Computed values

When the aqueous cleavage of the Ge-O bond of GeCl3-OGeH3 (a cluster model of GeO2) by H3PO4 (3 further explicit waters, etchant at 1 mol/L, associative path) is calculated with ωB97M-V/C-PCM//B3LYP-D4 (remark: this method missed its lab check), the Gibbs energy barrier at 25 °C (largest rise from the reactants or any minimum reached first) is 56.1 kJ/mol and the log10 of the Eyring rate per bond in s⁻¹ (25 °C, 1 mol/L of etchant) is 3.0.
When the aqueous cleavage of the Ti-O bond of Ti(OH)2F-OTi(OH)3 (a cluster model of TiO2) by H3PO4 (3 further explicit waters, etchant at 1 mol/L, a path on which the metal first binds the new group) is calculated with ωB97M-V/C-PCM//B3LYP-D4 (remark: this method missed its lab check; rough, as its top isn't a saddle; the metal has fewer neighbors than in many solids, so may react far more easily than its film; the metal may hold too few waters; ωB97M-V's barriers on metals are below measured ones; forms with a further bridge, which can be much lower, were left out), the Gibbs energy barrier at 25 °C (largest rise from the reactants or any minimum reached first, even off the path) is 61.5 kJ/mol and the log10 of the Eyring rate per bond in s⁻¹ (25 °C, 1 mol/L of etchant) is 2.0.
When the aqueous oxidation of the Si-H bond of Si(OSiH3)3-H (a cluster model of silicon's native oxide) by H2O2 with HCl (3 further explicit waters, etchant at 1 mol/L, its parts already together, an alternative to the lowest path found, one-step oxidation) is calculated with r2SCAN-D4/SMD//B3LYP-D4 (remark: this method missed its lab check), the Gibbs energy barrier at 25 °C (largest rise from the reactants or any minimum reached first) is 75.2 kJ/mol.
We ran r2SCAN-D4/SMD//B3LYP-D4 on the aqueous cleavage of the Si-H bond of Si(SiH3)(CH3)(OH)-H (a cluster model of silicon with carbon) by water (microsolvated by 3 additional waters, in pure water, associative channel) (remark: this method missed its lab check) and found that its Gibbs energy barrier at 25 °C (largest rise from the reactants or any minimum reached first) is 99.0 kJ/mol and its log10 of the Eyring rate per bond in s⁻¹ (25 °C, in pure water) is -4.6.
We ran DLPNO-CCSD(T)/CBS//B3LYP-D4 plus ωB97M-V/SMD solvation on the aqueous cleavage of the Si-N bond of Si(OH)3-NH2 (a cluster model of silicon nitride) by acid hydrolysis with H3O⁺ (2 further explicit waters, etchant at 1 mol/L, an alternative to the lowest path found, associative path) (remark: this method missed its lab check; ωB97M-V's Si-N barriers are far below those from measured etch rates) and found that its Gibbs energy barrier at 25 °C (largest rise from the reactants or any minimum reached first) is 42.1 kJ/mol.
We ran r2SCAN-D4/SMD//B3LYP-D4 on the Si(NH2)2(OH)-NHSiH3 + H3PO4 reaction in water (Si–N bond breaking, silicon nitride cluster model) (with 3 extra explicit water molecules and 1 M etchant, via an associative route other than the lowest route identified) (remark: this method missed its lab check; ωB97M-V's Si-N barriers are far below those from measured etch rates) and found that its Gibbs energy barrier at 25 °C (largest rise from the reactants or any minimum reached first) is 47.5 kJ/mol.
We ran ωB97M-V/C-PCM//B3LYP-D4 on the aqueous cleavage of the In-O bond of In(OH)2(H2O)-OIn(OH)2(H2O) (a cluster model of In2O3) by HF2⁻ with NH4⁺ (3 further explicit waters, etchant at 1 mol/L, its parts already together, a path on which the metal first binds the new group) (remark: this method missed its lab check; rough, as its top isn't a saddle; the metal has fewer neighbors than in many solids, so may react far more easily than its film; the metal may hold too few waters; ωB97M-V's barriers on metals are below measured ones; forms with a further bridge, which can be much lower, were left out) and found that its Gibbs energy barrier at 25 °C (largest rise from the reactants or any minimum reached first) is 58.7 kJ/mol and its log10 of the Eyring rate per bond in s⁻¹ (25 °C, 1 mol/L of preassociated etchant) is 2.5.
When the aqueous cleavage of the Ti-N bond of Ti(NH2)3-NHTi(NH2)3 (a cluster model of a nitrogen-rich nitride of Ti) by OH⁻ (hydrolysis in 1 M etchant with 3 extra explicit solvent waters) is calculated with r2SCAN-D4/SMD//B3LYP-D4 (remark: this method missed its lab check; the metal has fewer neighbors than in many solids, so may react far more easily than its film; the metal may hold too few waters; ωB97M-V's barriers on metals are below measured ones; forms with a further bridge, which can be much lower, were left out), the Gibbs energy barrier at 25 °C (largest rise from the reactants or any minimum reached first) is 28.2 kJ/mol and the log10 of the Eyring rate per bond in s⁻¹ (25 °C, 1 mol/L of etchant) is 7.8.
We ran PBE0-D3(BJ)/SMD//B3LYP-D4 on the wet-etch step in which aqueous OH⁻ breaks the Si-N bond of the SiCN cluster model Si(NH2)3-N(CH3)SiH3 (with 3 extra explicit water molecules and 1 M etchant, via an associative route other than the lowest route identified) (remark: this method missed its lab check; ωB97M-V's Si-N barriers are far below those from measured etch rates) and found that its Gibbs energy barrier at 25 °C (largest rise from the reactants or any minimum reached first) is 67.7 kJ/mol.
When the wet-etch step in which aqueous H2PO4⁻ breaks the Ti-O bond of the TiO2 cluster model Ti(OH)3-OTi(OH)3 (3 further explicit waters, etchant at 1 mol/L, a second alternative to the lowest path found, a path on which the metal first binds the new group) is calculated with r2SCAN-D4/SMD//B3LYP-D4 (remark: this method missed its lab check; the metal has fewer neighbors than in many solids, so may react far more easily than its film; the metal may hold too few waters; ωB97M-V's barriers on metals are below measured ones; forms with a further bridge, which can be much lower, were left out), the Gibbs energy barrier at 25 °C (largest rise from the reactants or any minimum reached first) is 61.5 kJ/mol.
When aqueous Si-O scission with H3PO4 as the etching species (Si(OH)3-OSi(OH)3 cluster for SiO2) (with 3 extra explicit water molecules and 1 M etchant, via an associative route other than the lowest route identified) is calculated with PBE0-D3(BJ)/SMD//B3LYP-D4 (remark: this method missed its lab check), the Gibbs energy barrier at 25 °C (largest rise from the reactants or any minimum reached first) is 69.0 kJ/mol.
When the aqueous cleavage of the Si-F bond of Si(OSiH3)2(OH)-F (a cluster model of fluorinated SiO2) by OH⁻ (extra explicit waters: 3, etchant: 1 M, mechanism: associative) is calculated with LC-ωPBE-D3(BJ)/SMD//B3LYP-D4 (remark: this method missed its lab check), the Gibbs energy barrier at 25 °C (largest rise from the reactants or any minimum reached first) is 64.9 kJ/mol and the log10 of the Eyring rate per bond in s⁻¹ (25 °C, 1 mol/L of etchant) is 1.4.
When rupture of the Sn–O linkage of Sn(OH)3-OSn(OH)3 (a molecular model of SnO2) in water on attack by HO2⁻ (whose O–O linkage stays intact) (microsolvated by 3 extra waters, 1 mol/L etchant, metal binds the entering ligand first) is calculated with ωB97M-V/C-PCM//B3LYP-D4 (remark: this method missed its lab check; the metal has fewer neighbors than in many solids, so may react far more easily than its film; the metal may hold too few waters; ωB97M-V's barriers on metals are below measured ones; forms with a further bridge, which can be much lower, were left out), the Gibbs energy barrier at 25 °C (largest rise from the reactants or any minimum reached first) is 41.8 kJ/mol and the log10 of the Eyring rate per bond in s⁻¹ (25 °C, 1 mol/L of etchant) is 5.5.
We ran ωB97M-V/SMD//B3LYP-D4 on Si–Si scission by H2O(l) at SiF2-Si in a Si(100) cluster model (edge site, H-terminated Si10 cage) (microsolvated by 3 additional waters, in pure water, associative channel) (remark: this method missed its lab check) and found that its Gibbs energy barrier at 25 °C (largest rise from the reactants or any minimum reached first) is 53.6 kJ/mol and its log10 of the Eyring rate per bond in s⁻¹ (25 °C, in pure water) is 3.4.
When aqueous In-As scission with H2SO4 as the etching species (In(OH)2(H2O)-AsH2 cluster for InAs) (with 3 extra waters treated explicitly, 1 mol L⁻¹ preassembled etchant, metal first coordinates the incoming group) is calculated with ωB97M-V/C-PCM//B3LYP-D4 (remark: this method missed its lab check; the metal has fewer neighbors than in many solids, so may react far more easily than its film; the metal may hold too few waters; ωB97M-V's barriers on metals are below measured ones), the Gibbs energy barrier at 25 °C (largest rise from the reactants or any minimum reached first) is 108.1 kJ/mol and the log10 of the Eyring rate per bond in s⁻¹ (25 °C, 1 mol/L of preassociated etchant) is -6.1.
When hydrolytic Si–O cleavage facilitated by aqueous F⁻ in a Si(OSiH3)2(OH)-OSiH3 cluster representing SiO2 (with 3 extra explicit water molecules and 1 M etchant, via an associative route other than the lowest route identified) is calculated with ωB97M-V/C-PCM//B3LYP-D4 (remark: this method missed its lab check), the Gibbs energy barrier at 25 °C (largest rise from the reactants or any minimum reached first) is 76.9 kJ/mol.
We ran ωB97M-V/SMD//B3LYP-D4 on the aqueous cleavage of the Si-N bond of Si(OH)3-NHCH3 (a cluster model of SiCN) by F⁻ (3 further explicit waters, etchant at 1 mol/L, associative path) (remark: this method missed its lab check; ωB97M-V's Si-N barriers are far below those from measured etch rates) and found that its Gibbs energy barrier at 25 °C (largest rise from the reactants or any minimum reached first) is 41.2 kJ/mol, its log10 of the Eyring rate per bond in s⁻¹ (25 °C, 1 mol/L of etchant) is 5.6 and its log10 of the second-order Eyring rate constant per bond in L mol⁻¹ s⁻¹ (25 °C, dilute limit) is 5.6.
When the aqueous cleavage of the In-N bond of In(OH)2(H2O)-NH2 (a cluster model of InN) by HBr (3 further explicit waters, etchant at 1 mol/L, its parts already together, a path on which the metal first binds the new group) is calculated with ωB97M-V/SMD//B3LYP-D4 (remark: this method missed its lab check; the metal has fewer neighbors than in many solids, so may react far more easily than its film; the metal may hold too few waters; ωB97M-V's barriers on metals are below measured ones), the Gibbs energy barrier at 25 °C (largest rise from the reactants or any minimum reached first) is 39.6 kJ/mol and the log10 of the Eyring rate per bond in s⁻¹ (25 °C, 1 mol/L of preassociated etchant) is 5.9.
We ran ωB97M-V/C-PCM//B3LYP-D4 on the aqueous etch step in which H2O cleaves the Ge-Ge bond of Ge(SiH3)2(OH)-GeH3 (cluster model of SiGe) (microsolvated by 3 additional waters, in pure water, associative channel) (remark: this method missed its lab check; ωB97M-V's barriers for Ge and SiGe are far above those from measured etch rates) and found that its Gibbs energy barrier at 25 °C (largest rise from the reactants or any minimum reached first) is 152.9 kJ/mol and its log10 of the Eyring rate per bond in s⁻¹ (25 °C, in pure water) is -14.0.
We ran LC-ωPBE-D3(BJ)/SMD//B3LYP-D4 on Si(CH3)2(OH)–OH + HF (aqueous Si–O cleavage, low-k organosilicate cluster model) (extra explicit waters: 3, etchant: 1 M, mechanism: associative) (remark: this method missed its lab check) and found that its Gibbs energy barrier at 25 °C (largest rise from the reactants or any minimum reached first) is 89.1 kJ/mol and its log10 of the Eyring rate per bond in s⁻¹ (25 °C, 1 mol/L of etchant) is -2.8.
We ran PBE0-D3(BJ)/SMD//B3LYP-D4 on the ethylenediamine-mediated aqueous-phase reaction of H2O with the silicon cluster model SiH(SiH3)2-SiH3 that breaks the Si–Si bond (extra explicit waters: 3, etchant: 1 M, mechanism: associative) (remark: this method missed its lab check) and found that its Gibbs energy barrier at 25 °C (largest rise from the reactants or any minimum reached first) is 72.6 kJ/mol and its log10 of the Eyring rate per bond in s⁻¹ (25 °C, 1 mol/L of etchant) is 0.1.
We ran ωB97M-V/SMD//B3LYP-D4 on the aqueous cleavage of the Si-O bond of Si(OCH3)2(CH=CH2)-OCH3 by OH⁻ (extra explicit waters: 3, etchant: 1 M, mechanism: associative) (remark: this method missed its lab check) and found that its Gibbs energy barrier at 25 °C (largest rise from the reactants or any minimum reached first) is 69.3 kJ/mol, its log10 of the Eyring rate per bond in s⁻¹ (25 °C, 1 mol/L of etchant) is 0.7 and its log10 of the second-order Eyring rate constant per bond in L mol⁻¹ s⁻¹ (25 °C, dilute limit) is 0.7.
When water-induced Si–O bond scission in aqueous SiF3-OSiH3 (a molecular model of SiO2) (microsolvated by 3 additional waters, in pure water, associative channel) is calculated with r2SCAN-D4/SMD//B3LYP-D4 (remark: this method missed its lab check), the Gibbs energy barrier at 25 °C (largest rise from the reactants or any minimum reached first) is 28.0 kJ/mol and the log10 of the Eyring rate per bond in s⁻¹ (25 °C, in pure water) is 7.9.
We ran ωB97M-V/C-PCM//B3LYP-D4 on the aqueous cleavage of the Si-H bond of Si-H at a corner of a ten-atom cage cut from silicon and capped with H, as on a (111) face (a cluster model of silicon) by HF2⁻ (extra explicit waters: 3, etchant: 1 M, mechanism: associative) (remark: this method missed its lab check) and found that its Gibbs energy barrier at 25 °C (largest rise from the reactants or any minimum reached first) is 128.1 kJ/mol and its log10 of the Eyring rate per bond in s⁻¹ (25 °C, 1 mol/L of etchant) is -9.6.